Calculations on a neutral missing Se atom (Va_Se) in a sheet of H1 Se2 V1 (48-atom cell, μ_i = μ_i(pure element)) with DFT (PBEsol) yield a formation energy of 1.82 eV. With HSE06 hybrid DFT, we obtain for a neutral Ti vacancy in Mg2TiO4 (space group Pbam) (28-atom cell, from the pure elements) (remark: doubtful: it includes the strain energy of another functional's geometry) a formation energy of 16.00 eV. With r2SCAN meta-GGA, we obtain for a neutral C interstitial (C_i) in In1 Pt2 Sc1 Sr1 (space group I-4m2) (25-atom cell, μ_i = μ_i(pure element)) a formation energy of 1.58 eV. Calculations on a neutral Al vacancy (5-fold site) in BaAuAl6 (space group P4/mmm) (32-atom cell, from the pure elements) with r²SCAN+SOC yield a formation energy of 1.51 eV. With optB86b-vdW, we obtain for a neutral He interstitial (He_i) in zinc metavanadate (space group Amm2) (36-atom cell, μ_i = μ_i(pure element)) (remark: doubtful: it includes the strain energy of another functional's geometry) a formation energy of 0.03 eV. Calculations on a neutral H interstitial in CuFe2S3 (space group Pnma) (24-atom cell, from the pure elements) with BEEF-vdW (remark: doubtful: it includes the strain energy of another functional's geometry) yield a formation energy of 0.59 eV. With DFT (PBEsol), we obtain for a neutral missing N atom (VN) in B2 La2 N2 Ni1 Rh1 (space group P-4m2) (32-atom cell, μ_i = μ_i(pure element)) a formation energy of 3.20 eV. Calculations on a neutral Al-on-Mg antisite defect (AlMg) (site 2 of 2) in Ag12 Al1 Mg3 (space group P4/mmm) (32-atom cell, μ_i = μ_i(pure element)) with HSE06 hybrid DFT (remark: doubtful: it includes the strain energy of another functional's geometry) yield a formation energy of 0.39 eV. With r²SCAN+D3(BJ), we obtain for a neutral As-on-Al antisite defect (AsAl) (site 1 of 5) in Al5 As5 Ga1 Sb1 (space group P3m1) (48-atom cell, μ_i = μ_i(pure element)) a formation energy of 2.55 eV. Calculations on a neutral missing Cu atom (VCu) (7-fold site) in Ca3 Cu7 Zn2 (space group C2/m) (36-atom cell, μ_i = μ_i(pure element)) with DFT (PBEsol) yield a formation energy of 0.97 eV. Calculations on a neutral P-on-Ga antisite defect (PGa) (next to 1 N) in Al2 Ga2 N3 P1 (space group R3m) (32-atom cell, μ_i = μ_i(pure element)) with HSE06 hybrid DFT (remark: doubtful: it includes the strain energy of another functional's geometry) yield a formation energy of 0.45 eV. With SevenNet-0 (machine-learned potential), we obtain for a neutral H interstitial (H_i) in Ir1 Ni3 Si4 Zr2 (space group P-4m2) (40-atom cell, μ_i = μ_i(pure element)) a formation energy of 0.67 eV.